* Ba2MgPt3Sb4 (P-4m2): r²SCAN+rVV10 principal component of the electric field gradient at the barium site 3.49 ×10²¹ V/m², EFG asymmetry parameter η at the Ba site 0.77, Ba quadrupolar coupling constant CQ (absolute value) 19.9 MHz, highest NQR transition frequency for Ba 10.9 MHz, principal component of the electric field gradient at the magnesium site -0.49 ×10²¹ V/m², EFG asymmetry parameter η at the Mg site 0.00
* C16H15N3O2S (P-1): r²SCAN+rVV10 formation energy relative to the convex hull 261 meV per atom, crystal binding energy relative to isolated atoms 4.97 eV/atom, mass per unit volume 1.45 g/cm3
* Li2BiInSe4 (P2/m): DFT-HSE06 theoretical E_gap 1.11 eV
* Ga2Al (C2/m): DFT-r2SCAN real relative permittivity (n² − k²) at 633 nm -42, imaginary permittivity ε″ at 633 nm 30
* K3AgAu2Cl9 (P-3m1): r²SCAN+rVV10 worst-axis resistivity scaling figure of merit ρ0 × λ 67.4 ×10⁻¹⁶ Ω m²
* Ca4Ag3Si (R-3m): DFT-r2SCAN real relative permittivity (n² − k²) at 633 nm -8.6, imaginary permittivity ε″ at 633 nm 8.2
* ScFe4Sn (F-43m), Sn-119 Mossbauer data: DFT-r2SCAN Sn isomer shift relative to CaSnO3 or SnO2 1.42 mm/s, ΔEQ(Sn) 0.00 mm/s
* Ca2MgAg5 (I4/mmm): DFT-r2SCAN reflectivity (450 nm) 69 %, reflectivity (550 nm) 60 %, reflectivity (633 nm) 65 %, reflectivity (650 nm) 68 %
* Ba5Si2Te (I4/mcm): DFT-r2SCAN electron occupation of the 5p subshell per barium atom 6.0, barycentre of the filled part of the Ba 5p band referenced to the Fermi energy -14.66 eV, electron occupation of the 3p subshell per silicon atom 4.0, barycentre of the filled part of the Si 3p band referenced to the Fermi energy -1.78 eV, electron occupation of the 5s subshell per tellurium atom 1.9, barycentre of the filled part of the Te 5s band referenced to the Fermi energy -12.08 eV
* H3S2 (P1): r²SCAN+rVV10 shifted to the HSE06 gap principal refractive index at 589 nm (21° from a) 1.77, n (λ = 589 nm, E at 30° to c) 1.83, n (λ = 589 nm, E at 45° to b) 2.03
* BaPd2Ge3 (Cmcm): DFT-r2SCAN interband part of Im ε(ω) at a photon energy of 0.5 eV 66, interband part of Im ε(ω) at a photon energy of 0.75 eV 58, interband part of Im ε(ω) at a photon energy of 1 eV 42, interband part of Im ε(ω) at a photon energy of 1.25 eV 28, interband part of Im ε(ω) at a photon energy of 1.5 eV 21, interband part of Im ε(ω) at a photon energy of 2 eV 13
* CaMgAsI (R-3m): r²SCAN+rVV10 in-plane electron effective mass m*ab 0.32 m_e, electron m* (∥ c) 3.4 m_e
* RbHoMgCl6 (P-31c): r²SCAN+rVV10 shifted to the HSE06 gap no(589 nm) 1.65, refractive index for 589 nm light polarised parallel to the c-axis 1.64
* Fr2Pt3Te4 (Fmmm): r²SCAN+rVV10 V/N 33.9 Å^3/atom
* Be2Si2AsP3 (C2): r²SCAN + spin-orbit coupling SOC-corrected r2SCAN band gap 1.25 eV
* GdCoAl4Si2 (P4/mmm): DFT-r2SCAN V/N 16.7 Å^3/atom
* CaPdZn2Ga (Imm2): DFT-r2SCAN interband part of Im ε(ω) at a photon energy of 3 eV 4.5, interband part of Im ε(ω) at a photon energy of 5 eV 5.7
* Rb3CoO4 (Imm2): r²SCAN+U average QTAIM atomic volume of Rb 26.7 Å3, average QTAIM atomic volume of Co 8.3 Å3, average QTAIM atomic volume of O 18.1 Å3
* NpOsSi (Pnma): DFT-r2SCAN average QTAIM atomic volume of Np 19.1 Å3, average QTAIM atomic volume of Os 21.0 Å3, average QTAIM atomic volume of Si 13.4 Å3
* Mg4Pt2Cu (R-3m): DFT-r2SCAN L* 88, colour parameter a* 0.00, b* value 8, C* 8
* La3Mg2Bi6 (C2/m): r²SCAN+rVV10 D(EF) 0.13 per eV per atom
* BaZn3(BO3)2F2 (P-3): DFT-r2SCAN electron occupation of the 5p subshell per barium atom 6.0, DOS-weighted average of E − E_VBM over occupied Ba 5p states -10.45 eV, electron occupation of the 3d subshell per zinc atom 9.9, DOS-weighted average of E − E_VBM over occupied Zn 3d states -3.99 eV, electron occupation of the 2p subshell per boron atom 1.0, DOS-weighted average of E − E_VBM over occupied B 2p states -4.57 eV
* LaCeSi (I4/mmm): DFT-r2SCAN formation energy from the elements -0.61 eV/atom
* Na2ScMoO4 (P2/m): r²SCAN+U average QTAIM atomic volume of Na 7.8 Å3, average QTAIM atomic volume of Sc 8.3 Å3, average QTAIM atomic volume of Mo 12.7 Å3, average QTAIM atomic volume of O 14.2 Å3
* V3Cr2Mn (P4/mmm): DFT-r2SCAN Mn quadrupolar coupling constant CQ (absolute value) 14.3 MHz, highest NQR transition frequency for Mn 4.28 MHz
* arsenopyrite-type RhSb2, Sb-121 Mossbauer data: DFT-r2SCAN mean isomer shift δ with respect to InSb -0.29 mm/s
* Cu2HgSnTe2Se2 (Fmm2): r²SCAN+rVV10 principal component of the electric field gradient at the copper site 0.81 ×10²¹ V/m², EFG asymmetry parameter η at the Cu site 0.28, Cu quadrupolar coupling constant CQ (absolute value) 4.31 MHz, highest NQR transition frequency for Cu 2.18 MHz, principal component of the electric field gradient at the tin site 2.75 ×10²¹ V/m², EFG asymmetry parameter η at the Sn site 0.11
* GaV4N2S (P-6m2): DFT-r2SCAN electron occupation of the 4s subshell per gallium atom 1.2, barycentre of the filled part of the Ga 4s band referenced to the Fermi energy -6.37 eV, electron occupation of the 4p subshell per gallium atom 2.3, barycentre of the filled part of the Ga 4p band referenced to the Fermi energy -2.97 eV, electron occupation of the 3d subshell per vanadium atom 3.7, barycentre of the filled part of the V 3d band referenced to the Fermi energy -2.52 eV
* NaWBr6 (C2/c): r²SCAN+U+rVV10 theoretical Eg^dir 1.15 eV, bandgap calculated with spin–orbit coupling (SOC) 1.04 eV
* Pb3Zn3(TeO6)(PO4)2 (P321): DFT-r2SCAN slope of Eg versus pressure 7.4 meV/GPa, theoretical dE_g/d ln V -0.64 eV, theoretical rate of change of the minimum vertical gap with the natural logarithm of volume -1.99 eV, incompressibility K 85.7 GPa
* SrPt4Tl (F-43m): DFT-r2SCAN V/N 19.2 Å^3/atom
* YCl4 (C2/m): r²SCAN+rVV10 in-plane me* 3.3 m_e, electron DOS effective mass 6.8 m_e, effective density of states for electrons at T = 300 K 4.5e+20 per cm³, splitting between the lowest and second-lowest conduction bands 0.98 eV, hole effective mass mh* 45 m_e, hole mass mh along the layers 38 m_e